1. Zn3Si2GeC3S3 (P31m): hybrid DFT (HSE06) (remark: doubtful: it includes the strain energy of another functional's geometry) energy relative to the composition-weighted average of ZnGeCS and ZnSiCS in their P3m1 forms -5.033 meV/atom